Simulation summary

Within r²SCAN+U, La1 Ni1 O4 (P1̄, #2) is found to have an elastic tensor component C11 of 159 GPa, an elastic tensor component C12 of 90.7 GPa, an elastic tensor component C13 of 81.8 GPa, an elastic tensor component C22 of 194 GPa, an elastic tensor component C23 of 75.1 GPa and an elastic tensor component C33 of 180 GPa.
Within DFT (r2SCAN), Tm2O3 (C2/m) is found to have an elastic tensor component C44 of 46.5 GPa, an elastic tensor component C55 of 88.2 GPa, an elastic tensor component C66 of 111 GPa, an elastic tensor component C15 of 18.4 GPa, an elastic tensor component C25 of 19.4 GPa and an elastic tensor component C35 of -6.7 GPa.